HBr adsorbed on the amorphous InGaZnO$_{4}$ surface carrying 6.9 OH per square nanometre, coverage 0.86 per nm², reacted: split into Br (on Ga) and H (on O), 1 Br-H bond opened
functional: HSE06-D3//r2SCAN+rVV10
remark: not checked against measurements; one small patch, and a learned potential made the glass; the surface is metastable, as it has a lower form; other products may be lower
reactive chemisorption energy, gas-phase reference (negative = exothermic): -2.07 eV

Hf(NEt2)4 adsorbed on hydroxylated anatase TiO2(001), with 4.7 terminal OH per nm², coverage 0.39 per nm², reacted: HfC16H41N4 (with H from the surface, unbound)
functional: HSE06-D3//r2SCAN+rVV10
remark: not checked against measurements; the real surface's reconstruction is left out; other products may be lower
reactive chemisorption energy, gas-phase reference (negative = exothermic): -2.30 eV

SiMe3Cl adsorbed on fluorinated wurtzite ZnO(10-10), with 11.9 F per nm², coverage 0.75 per nm², reacted: split into SiC3H9 (on F) and Cl (on Zn), 1 Si-Cl bond opened
functional: RPBE-D3//r2SCAN+rVV10
remark: not checked against measurements; the surface is metastable, as it has a lower form; other products may be lower
reactive chemisorption energy, gas-phase reference (negative = exothermic): -1.18 eV

SiH(NMe2)3 adsorbed on bare θ-TaN(0001), ending in Ta, coverage 1.12 per nm², reacted: split into SiC6H17N3 (on Ta) and 2 × H (on Ta), 1 Si-H and 1 C-H bonds opened
functional: vdW-DF2
remark: the same calculation in r2SCAN+rVV10 missed its lab check; the surface is metastable, as it has a lower form; other products may be lower
reactive chemisorption energy, gas-phase reference (negative = exothermic): -4.10 eV

HCl adsorbed on the hydroxylated monoclinic HfO$_{2}$ (-111) surface (2.3 terminal OH/nm² and 2.3 bridging OH/nm²), coverage 0.76 per nm², reacted: split into Cl (on Hf) and H (on O), 1 Cl-H bond opened
functional: HSE06-D3//r2SCAN+rVV10
remark: not checked against measurements; other products may be lower
reactive chemisorption energy, gas-phase reference (negative = exothermic): -1.70 eV

SO$_{2}$ adsorbed on Si(100)-(2×1) with one OH and one H per dimer, all OH on the same side of the row, coverage 0.85 per nm², reacted: 2 of its O on 1 Si, inserted into a surface bond, and in the surface 1 Si-Si bond opened
functional: rev-vdW-DF2//r2SCAN+rVV10
remark: not checked against measurements; other products may be lower
reactive chemisorption energy, gas-phase reference (negative = exothermic): -1.57 eV

TaCl$_{5}$ on the hydroxylated (111) surface of cubic bixbyite Y$_{2}$O$_{3}$, 3.1 bridging OH nm⁻², coverage 0.52 per nm², reacted: split into TaCl4 (on O and Y) and Cl (on Y), 1 Ta-Cl bond opened
functional: rev-vdW-DF2//r2SCAN+rVV10
remark: not checked against measurements; other products may be lower
reactive chemisorption energy, gas-phase reference (negative = exothermic): -4.11 eV

SiCl$_{4}$ adsorbed at a hydroxylated β-Ga$_{2}$O$_{3}$(010) surface with 5.8 singly coordinated and 5.8 bridging OH per nm², coverage 0.73 per nm², reacted: split into SiCl3 (on O) and Cl (on Ga), 1 Si-Cl bond opened
functional: r2SCAN+rVV10
remark: not checked against measurements; other products may be lower
reactive chemisorption energy, gas-phase reference (negative = exothermic): -2.00 eV